Calculated properties

crystal & space group & system & method & remark & surface formation energy [J/m^2] & expt. \\
\hline
TiNi2Si3 & I4/mmm & (101) face, 3.7 Å thick film & r2SCAN+rVV10 & doubtful: it includes the strain energy of another functional's geometry & 2.18 & - \\
RuCuAl2 & Fm-3m & (110) face, 8.4 Å thick film & vdW-DF-C09 & doubtful: it includes the strain energy of another functional's geometry & 1.90 & - \\
CaPtAl & Pnma & (100) surface, 14.2 Å film & r2SCAN+D3(BJ)-ATM+SOC & doubtful: it includes the strain energy of another functional's geometry & 1.49 & - \\
CoCuSnBi & P3m1 & (11-20) face, 8.1 Å thick film & DFT (r2SCAN) & - & 1.04 & - \\
Au5Cu6Zn & Immm & (001) surface, 5.9 Å film & DFT (PBEsol) & - & 1.38 & - \\
V5MnRu6 & Cmmm & (010) surface, 18.9 Å film & PET-OMat-S (machine-learned potential) & not the ground state & 2.40 & - \\
Ti3Ru2Pt & P4/mmm & (110) face, 4.4 Å thick film & PET-OMat-S (machine-learned potential) & - & 1.82 & - \\
MoNi2Al & P4/mmm & (110) face, 5.7 Å thick film & WC & doubtful: it includes the strain energy of another functional's geometry & 2.39 & - \\
ordered MgS0.5Te0.5 & I-42d & (110) face, 4.3 Å thick film & PET-OMAD-S (machine-learned potential) & - & 0.38 & - \\
Fe2Co & P-6m2 & (11-20) face, 4.9 Å thick film & PET-OMat-S (machine-learned potential) & doubtful & 2.38 & - \\
MgZn6Ga2 & Immm & (010) face, 3.7 Å thick film & DFT (r2SCAN) & - & 1.02 & - \\
Y5ScCu4 & P4/mmm & (110) face, 7.3 Å thick film & PET-OMat-S (machine-learned potential) & - & 0.91 & - \\
Cs2NaTiBr6 & Fm-3m & (110) face, 11.5 Å thick film & DFT (r2SCAN) & doubtful: the reference from which the result counts may be unsound & 0.13 & - \\
HfVGa & P4/nmm & (100) face, 3.7 Å thick film & HISS & doubtful: it includes the strain energy of another functional's geometry & 2.33 & - \\
GaBAs2 & P3m1 & (11-20) face, 14.6 Å thick film & DFT (PBEsol) & - & 0.38 & - \\
zinc-blende InP & - & (110) face, 18.7 Å thick film & WC & doubtful: it includes the strain energy of another functional's geometry & 0.72 & surface energy 0.86 J/m² ((110) face, fracture surface energy) \\
Li2NiIn & F-43m & (110) face, 6.5 Å thick film & DFT (r2SCAN) & - & 0.97 & - \\
TlCdInBr6 & P312 & (11-20) face, 3.5 Å thick film & DFT (r2SCAN) & - & 0.11 & - \\
La3ZnIn2 & P4/mmm & (101) face, 10.8 Å thick film & DFT (PBEsol) & - & 1.09 & - \\
FePTe & P2_1/c & (001) face, 13.7 Å thick film & DFT (r2SCAN) & - & 1.13 & - \\
MgTe & P4_2/mnm & (100) face, 11.6 Å thick film & DFT (r2SCAN) & - & 0.23 & - \\
BaGaAl & P4/nmm & (100) face, 11.1 Å thick film & optB88-vdW & doubtful: it includes the strain energy of another functional's geometry & 0.74 & - \\
Mg3RhCu2In3 & P-62m & (10-10) face, 19.7 Å thick film & MACE-MPA-0 (machine-learned potential) & - & 0.73 & - \\
Hf2RuPdBi2 & I-42d & (010) face, 4.5 Å thick film & hybrid DFT (HSE06) & doubtful: it includes the strain energy of another functional's geometry & 1.28 & - \\
RbCeSe2 & R-3m & (11-20) face, 4.3 Å thick film & CHGNet 0.3.0 (machine-learned potential) & - & 0.33 & - \\
Ti3IrCo2 & P4/mmm & (110) face, 8.3 Å thick film & DFT (PBEsol) & - & 2.06 & - \\
KNaTl2O2 & Cm & (010) surface, 5.3 Å film & DFT (PBEsol) & - & 0.40 & - \\
CaHf4Zn5 & P4/mmm & (110) face, 7.0 Å thick film & DFT (r2SCAN) & - & 1.54 & - \\
Sc4NS & C2/m & (010) face, 10.0 Å thick film & BEEF-vdW & doubtful: it includes the strain energy of another functional's geometry & 1.45 & - \\
TaWN & P31m & (10-10) surface, 9.0 Å film & optB88-vdW & doubtful: it includes the strain energy of another functional's geometry & 2.72 & - \\
CaRhBi2 & P4/nmm & (101) face, 8.2 Å thick film & DFT (r2SCAN) & - & 0.46 & - \\
Al3B2P4As & Cm & (010) face, 3.6 Å thick film & r2SCAN+D3(BJ) & - & 0.86 & - \\